Simulation summary

With DFT (PBEsol), we obtain for a neutral Ti vacancy (site 1 of 3) in Ti5C3P2 (R-3m) (40-atom cell, from the pure elements) an E_f of 8.0 eV.

With DFT (PBEsol), we obtain for a Se substitutional on B in Rh5TiSc2B2 (P4/mbm) (1 in 8) an electronic density of states near the Fermi level (within about 0.4 eV) of 0.346 states/eV per atom.

With BLYP, we obtain for a neutral vacancy on the C sublattice in CrTiC (R3m) (36-atom cell) an electronic density of states near the Fermi level (within about 0.4 eV) of 0.850 states/eV per atom.

Calculations on a Sb substitutional on Te in AlCuSeTe (Cc) (1 in 8) with DFT (PBEsol) yield a substitution energy of 1.2 eV.

Calculations on the (101) facet of InRu4Sc5 (P4/mmm) (6.3 Å film) with DFT (PBEsol) yield an electron work function of 3.7 eV.

With r2SCAN+SOC, we obtain for the (100) facet of Pd2Pt4Nb (C2/m) (8.7 Å film) a surface energy γ of 2.1 J/m².

Calculations on Ga3P2As (C2/m) with DFT (r2SCAN) yield an average volume per atom of 21 Å³ per atom.

With rVV10, we obtain for an ultrathin sheet of W2S3Te (P2/m) (1 layer) a formation energy from the elements of -0.6 eV per atom.

With DFT (r2SCAN), we obtain for neutral Ge on the Ag site in AgBa4Ge (C2/c) (24-atom cell) (remark: doubtful: the average over energy may be far from the value at the Fermi level itself, and can even change the other way) an electronic density of states near the Fermi level (within about 0.4 eV) of 0.761 states/eV per atom.

With DFT-LDA, we obtain for the (010) facet of SrLiAs (Pnma) (11.2 Å film) (remark: doubtful: it includes the strain energy of another functional's geometry) a surface energy γ of 0.8 J/m².

With DFT (PBEsol), we obtain for Zr5Hf3N8 (P-1) an electronic density of states near the Fermi level (within about 0.4 eV) of 0.305 states/eV per atom.

With PBEsol+DMFT, we obtain for a film, in (10-10) orientation, of RhHfAs (about 11 Å thick (on the ordered crystal's own axes), with Ti for the outermost Hf) a maximum PM-phase persistent d-shell moment of 0.532 Bohr magnetons, a maximum instantaneous local moment of a d shell of 1.663 Bohr magnetons and a quasiparticle mass enhancement 1/Z of 1.304.

With DFT (r2SCAN), we obtain for neutral Li on the Rh site in RhCuLi2O4 (P2/m) (32-atom cell) (remark: doubtful: the cells may be in different spin or electronic states, so their differences needn't come from the stated change) an electronic density of states near the Fermi level (within about 0.4 eV) of 0.276 states/eV per atom and a spin polarisation of the electronic states near the Fermi level of -66.62 %.

With r2SCAN+D3(BJ), we obtain for the (010) surface of TaNb2Mo2Si10 (Fmmm) (8.0 Å film) an electronic density of states near the Fermi level (within about 0.2 eV) of 0.398 states/eV per atom.

Calculations on a neutral vacancy on the In sublattice in SnInNi6 (P4/mmm) (32-atom cell, from the pure elements) with DFT (r2SCAN) (remark: doubtful: it includes the strain energy of another functional's geometry) yield an E_f of 2.6 eV.

Calculations on an ultrathin sheet of As3Se4 (R-3m) (1 layer) with vdW-DF3-opt1 yield an electron work function of 4.7 eV.

Calculations on the (100) surface of Ba4Sr4Ca5 (I4/m) (22.2 Å film) with DFT (r2SCAN) yield an electron work function of 2.3 eV.

Calculations on the (111) surface of Ba2OsH6 (Fm-3m) (18.4 Å film) with rVV10 (remark: doubtful: it includes the strain energy of another functional's geometry) yield a surface energy γ of 0.5 J/m².

Calculations on Mg substituting for Pb in Sc3BPb (R-3m) (1 in 7) with DFT (PBEsol) (remark: doubtful) yield a total magnetization of the cell of 0.443 Bohr magnetons and a highest spin moment of any atom of 0.016 Bohr magnetons.

Calculations on a neutral vacancy on the Ba sublattice in GaPd4Ba2Sb3 (P-4m2) (30-atom cell, from the pure elements) with PET-MAD-S 1.6 (machine-learned potential) yield an E_f of 3.9 eV.

Calculations on a film, in (10-10) orientation, of BiSrNa (about 7 Å thick (on the ordered crystal's own axes)) with DFT (r2SCAN) yield an E_vac − E_VBM of 3.1 eV.

With DFT (r2SCAN), we obtain for a Cd substitutional on Ti (site 1 of 2) in Ti2La2SiO9 (C2/m) (1 in 4) a total magnetization of the cell of 2 Bohr magnetons and a highest spin moment of any atom of 0.369 Bohr magnetons.

With r2SCAN+SOC, we obtain for the (010) facet of RuB (Immm) (4.9 Å film) an electron work function of 5.5 eV.

With mBEEF, we obtain for Co substituting for Fe in NaLa2FeO6 (R-3) (1 in 4) (remark: doubtful) a theoretical largest gap near E_F of 0.517 eV.

Calculations on a neutral vacancy on the P sublattice (site 1 of 2) in Mg2NaKP2 (P4mm) (24-atom cell, from the pure elements) with DFT (r2SCAN) yield an E_f of 3.9 eV.

Calculations on a Ga substitutional on Al (site 9 of 9) in Al9CuAgPt (P4mm) (1 in 36) with DFT (PBEsol) yield an electronic density of states near the Fermi level (within about 0.4 eV) of 0.303 states/eV per atom.

With DFT (PBEsol), we obtain for the (110) surface of Ra2TlTaO6 (Fm-3m) (6.0 Å film) an electron affinity of 5.1 eV.

With DFT (r2SCAN), we obtain for the (100) facet of Nb2ZrHfSi2 (I4mm) (3.8 Å film) an electron work function of 3.8 eV.

Calculations on a neutral vacancy on the Al sublattice (site 4 of 4) in Al8Sc3La (Cm) (36-atom cell, from the pure elements) with DFT (r2SCAN) yield an E_f of 2.0 eV.

Calculations on Cd3Zn3Se5Te (Cm) with hybrid DFT (HSE06) yield a theoretical largest gap near E_F of 1.669 eV and a theoretical energy separation between the highest filled and lowest empty states of 1.669 eV.

With DFT (PBEsol), we obtain for MoZnO4 (C2/c) an electron effective mass m* of 1.67 m₀.

Calculations on InMoO4 (I41md) with hybrid DFT (HSE06) yield a highest spin moment of any atom of 0.888 Bohr magnetons.